{"compound": "PuIn2", "space_group": "Cmmm", "method": "HISS", "remark": "not the ground state", "calculated band gap [eV]": 0.00}
{"compound": "HfTiSi2C4", "space_group": "P3m1", "method": "LDA", "electron effective mass m* [m0]": 0.60}
{"compound": "SnC", "space_group": "P6₃mc", "method": "PBEsol", "ΔE relative to P3m1 [meV per atom]": -0.84}
{"compound": "Cs2CaPb2Te4", "space_group": "C2/m", "method": "r²SCAN", "hole eff. mass (directional harmonic avg.) [m0]": 1.111}
{"compound": "AlGaMgSe₃Te", "space_group": "P1", "method": "HSE06", "calculated band gap [eV]": 3.00}
{"compound": "Ni2Pd4Cu3Sn3", "space_group": "P3m1", "method": "r²SCAN", "cell volume per atom [Å³ per atom]": 14.8}
{"compound": "Al₂Pt₄MnV", "space_group": "P4mm", "system": "+1.5% shear strain between [100] and [001]", "method": "PBEsol", "average DOS within approximately ±0.4 eV of the Fermi level [states/eV per atom]": 0.685, "maximum local spin moment [Bohr magnetons]": 3.598, "strain energy per atom [meV per atom]": 0.900, "shearing stress [GPa]": 1.359}
{"compound": "ordered Ta₀.₅Nb₀.₅Pd₃", "space_group": "P6̄m2", "system": "+1% biaxial strain in the (11-20) plane", "method": "r²SCAN", "average DOS within approximately ±0.2 eV of the Fermi level [states/eV per atom]": 0.486, "strain energy per atom [meV per atom]": 3.639, "mean in-plane stress σ∥ (positive = tensile) [GPa]": 3.811}
{"compound": "In₃BN₂P₂", "space_group": "P3m1", "system": "-2.4% biaxial strain in the (0001) plane", "method": "r²SCAN", "average DOS within approximately ±0.2 eV of the Fermi level [states/eV per atom]": 0.100, "strain energy per atom [meV per atom]": 13.13, "mean in-plane stress σ∥ (positive = tensile) [GPa]": -5.080}
{"compound": "Rb₃SeO₄F", "space_group": "I4/mcm", "method": "PBEsol", "cell volume per atom [Å³ per atom]": 18.9}
{"compound": "VWTa₂Te₈", "space_group": "P3m1", "system": "-1.6% biaxial strain in the (0001) plane", "method": "rev-vdW-DF2", "spin polarization around the Fermi energy [%]": -3.43, "maximum local spin moment [Bohr magnetons]": 0.855, "mean in-plane stress σ∥ (positive = tensile) [GPa]": -2.138}
{"compound": "IrNb₄Ti₅", "space_group": "P4/mmm", "system": "on the lattice of Ti5Mo4Ir", "method": "LDA", "average DOS within approximately ±0.2 eV of the Fermi level [states/eV per atom]": 1.324}